Calculations on LaRhCuZn (P2/m) with r²SCAN+rVV10 yield a magnetic moment per atom of 0.00 μ_B/atom.
With DFT-r2SCAN, we obtain for the palladium gold gallium oxide Pd2AuGaO5 (#164) a calculated band gap Eg of 0.00 eV.
With DFT-r2SCAN, we obtain for the indium molybdenum nitride InMoN2 (#12) an E_form of -0.22 eV atom⁻¹.
With r²SCAN+rVV10, we obtain for In2Sn2O5 (P2/c) an E_form of -1.64 eV atom⁻¹.
Calculations on the chromium nitride Cr7N (#129) with DFT-r2SCAN yield a crystallographic density Dx of 6.57 g/cm3, a decomposition energy (negative if stable) of 8 meV/atom, an atomisation energy per atom of 3.86 eV atom⁻¹ and an electronic DOS g(EF) of 0.07 per eV per atom.
Calculations on the manganese gold oxide Mn2Au2O5 (#2) with r²SCAN+U yield a crystallographic density Dx of 8.72 g/cm3 and a decomposition energy (negative if stable) of 26 meV/atom.
With r²SCAN+rVV10, we obtain for Mo1 O5 Si1 (#14) an E_form of -2.48 eV atom⁻¹.
With DFT-r2SCAN, we obtain for Ge1 Mn1 O4 (#51) a highest magnetic moment on any atom of 2.42 μ_B, a Js of 0.00 T and a lowest energy among non-FM spin configurations, referenced to FM of -41 meV per magnetic atom.
With DFT-r2SCAN, we obtain for the potassium beryllium phosphide KBe4P3 (#123) a crystallographic density Dx of 2.22 g/cm3, a decomposition energy (negative if stable) of -45 meV/atom and an atomisation energy per atom of 3.75 eV atom⁻¹.
Calculations on intermetallic HoNiPb (#216) with DFT-r2SCAN yield an E_form of -0.49 eV atom⁻¹.
With DFT-r2SCAN, we obtain for the barium yttrium tungsten telluride BaY2WTe6 (#164) an E_form of -0.98 eV atom⁻¹.
Calculations on rutile-type RuO2 with r²SCAN+rVV10 yield a highest magnetic moment on any atom of 0.73 μ_B, a Js of 0.00 T, an abs((N_↑ − N_↓)/(N_↑ + N_↓)) at EF of 0.00 % and a lowest energy among non-FM spin configurations, referenced to FM of -26.2 meV per magnetic atom.
Calculations on the hafnium vanadium oxide HfVO4 (#12) with r²SCAN+U (remark: the magnetic order is undecided) yield a magnetic moment per atom of 0.17 μ_B/atom.
Calculations on Cu2MoTe5 (P1) with r²SCAN+rVV10 yield an E_form of -0.10 eV atom⁻¹.
With r²SCAN+rVV10, we obtain for the yttrium copper aluminum phosphide YCuAlP (#115) a decomposition energy (negative if stable) of 38 meV/atom and an electronic DOS g(EF) of 0.15 per eV per atom.
Calculations on Co2 Ga2 Ge2 Mn2 Sr1 (#99) with DFT-r2SCAN yield a volume of 16.3 Å³/atom.
With r²SCAN+rVV10, we obtain for the bismuth indium telluride BiIn3Te6 (#163) a crystallographic density Dx of 4.87 g/cm3 and an atomisation energy per atom of 2.88 eV atom⁻¹.
Calculations on AlCrGeSe5 (P-1) with r²SCAN+rVV10 yield a volume of 25.5 Å³/atom.
Calculations on Li2FeO3 (P21/c) with r²SCAN+U yield an E_form of -1.86 eV atom⁻¹.
With DFT-HSE06, we obtain for the scandium iron phosphide ScFe2P (#225) a calculated direct band gap of 1.66 eV.
With DFT-PBEsol, we obtain for intermetallic Lu2Ta5V3Fe20 (#119) a magnetic moment per atom of 0.73 μ_B/atom.
With AFQMC on the volume (with the RPA's size correction), we obtain for the beryllium zinc phosphide Be3Zn3P4 (#25) a V0 (AFQMC) of 15.95 Å³/atom, an auxiliary-field quantum Monte Carlo correction to the volume of 0.8 % and a B0 (AFQMC) of 83 GPa.
Calculations on La2 O7 W1 (#61) with r²SCAN+rVV10 yield a crystallographic density Dx of 7.29 g/cm3, a decomposition energy (negative if stable) of 27 meV/atom and an atomisation energy per atom of 6.65 eV atom⁻¹.
With DFT-r2SCAN, we obtain for intermetallic NaSmAu5Al6 (#107) a volume of 19.6 Å³/atom.
Calculations on the (10-17) surface of Zr2Nb4Fe7 (R-3m) with DFT-r2SCAN yield an E_vac − EF of 3.71 eV.
Calculations on Al3 F7 O1 (#63) with DFT-r2SCAN yield an E_form of -3.68 eV atom⁻¹.
With r²SCAN+rVV10, we obtain for the cobalt rhodium antimonide Co2RhSb3 (#194) (remark: the magnetic order is undecided) a highest magnetic moment on any atom of 0.41 μ_B, a Js of 0.00 T, an abs((N_↑ − N_↓)/(N_↑ + N_↓)) at EF of 0.00 % and a lowest energy among non-FM spin configurations, referenced to FM of -2 meV per magnetic atom.
Calculations on the barium zirconium nitride BaZrN2 (#122) with diffusion Monte Carlo on cohesion (with LDA's fixed nodes) yield an atomisation energy per atom calculated with diffusion QMC of 5.79 eV atom⁻¹.
With r²SCAN+U, we obtain for Fe2TiO5 (C2) a magnetic moment per atom of 0.00 μ_B/atom.
Calculations on the bismuth copper oxide BiCu3O4 (#57) with r²SCAN+rVV10 yield a volume of 13.1 Å³/atom.
Calculations on the yttrium niobium oxide YNb2O6 (#62) with DFT-r2SCAN (remark: the magnetic order is undecided) yield a highest magnetic moment on any atom of 0.23 μ_B, a Js of 0.11 T and a lowest energy among non-FM spin configurations, referenced to FM of 1 meV per magnetic atom.
Calculations on C4 Ca1 Fe1 Mn1 Y1 (#25) with DFT-r2SCAN yield a highest magnetic moment on any atom of 2.47 μ_B, a Js of 0.00 T, an abs((N_↑ − N_↓)/(N_↑ + N_↓)) at EF of 0.00 % and a lowest energy among non-FM spin configurations, referenced to FM of -8.8 meV per magnetic atom.